crystal; case; theory; remark; result
gaseous Ru(dmbd)(CO)2⁺; doublet, cation of: dicarbonyl(2,3-dimethylbutadiene)ruthenium; ωB97X-D3(BJ); -; "smallest ruthenium–carbon internuclear separation (central atom to ligand) 1.956 Å; center-to-ligand d_max(Ru–C) 2.254 Å; angle between two Ru–C bonds 94 degrees; C-Ru-dmbd angle 133 degrees"
RhCl(CO)₂ + AlCl₃ → AlCl₄ + Rh(CO)₂ reaction with all species adsorbed on Al/Rh-terminated RhAl(110); -; harmonic transition-state theory on RPBE//rev-vdW-DF2; "a lower path, on which other bonds change too, may exist; only an estimate, as no saddle converged"; "lg(kf/s⁻¹) at 200 °C, site-normalised, unit coverages 11.3; lg(kf/s⁻¹) at 300 °C, site-normalised, unit coverages 11.7; lg(kf/s⁻¹) at 400 °C, site-normalised, unit coverages 12.0; log10 of the reverse rate constant in s⁻¹ at 300 °C, per site at unit coverages 7.6"
C on O's site with added F near the interface of amorphous SiO2 on amorphous InGaZnO4 (model 2); 2.0 Å into the amorphous InGaZnO4 from interface 1; DFT-HSE06; "one site in one model; includes a wider rearrangement of the stack; an unsure charge correction; not checked against measurements"; "binding energy versus interstitial F 7.0 Å into amorphous InGaZnO₄, positive if bound, p-type limit with EF at the a-InGaZnO₄ VBM -2.78 eV; binding energy relative to interstitial F 7.0 Å into amorphous InGaZnO₄, bound positive, midgap Fermi level of amorphous InGaZnO₄ 0.30 eV; F binding energy relative to interstitial F 7.0 Å into a-InGaZnO₄, positive if bound, EF at the CBM of a-InGaZnO₄ 0.30 eV"
gaseous SnCl2I; name: dichloroiodotin; ωB97M-V//ωB97X-D3(BJ); not checked against measurements; "VIE 9.09 eV; adiabatic ionisation potential (AIP) 8.30 eV; EA_adiab 4.01 eV"
aqueous conversion of [In(C6H5O7)(H2O)3] (octahedral, singlet, ligand bound by 1 alcohol O and 2 carboxyl O, protonated at carboxyl O) to [In(C6H6O7)(OH)(H2O)2] (octahedral, singlet, ligand bound by 1 alcohol O and 2 carboxyl O, protonated at carboxyl O ×2); "balanced by liquid water; ligand, in any protonation state: citrate"; PBE0-D3(BJ)/SMD//B3LYP-D4 with no outer waters; not checked against measurements; standard free energy change ΔG° at 25 °C 18.1 kJ/mol
vapor-phase elimination of atomic F from WSF₃ to give WSF₂; -; CCSD(T)//ωB97X-D3(BJ); "not checked against measurements; some of this molecule's thresholds have a large triples correction"; dissociation energy at 0 K 4.76 eV
reaction Al(dmap)I* → Al(dmap)* + I* on Al-terminated θ-CuAl2(001); dmap: 1-dimethylamino-2-propoxide; harmonic transition-state theory on RPBE//rev-vdW-DF2; -; "log10 of the rate constant of the forward reaction in s⁻¹ at 200 °C 8.7; log10 of the rate constant of the forward reaction in s⁻¹ at 300 °C 9.4; log10 of the rate constant of the forward reaction in s⁻¹ at 400 °C 9.8"
bare Cu(111); "reaction [C4H10N]* + Ru(EtCp)2 → EtCp* + [C4H10N]Ru(EtCp) (Ru(EtCp)2 = bis(ethylcyclopentadienyl)ruthenium) at a full inhibitor layer of butylamine (bound by BuNH2 → C4H10N* + ½ H2; 6.1 per nm²), less one molecule per cell,, 1.48 nm² cell, gas at 10 Pa"; transition-state theory on r²SCAN+rVV10; "not checked against measurements; a higher saddle may lie on the way; an inhibitor lifts off the surface, over an unknown barrier; from a constrained structure, not a true saddle; includes a rearrangement of the surface; the reference layer relaxed to a lower form; the top may be a constrained point on the way into the layer; with estimated vibrations"; "log10(A / s⁻¹) for the reaction from the adsorbed state at 250 °C 13.9; common logarithm of the forward reaction rate coefficient (per second, from the adsorbed state) at 250 °C -11.1"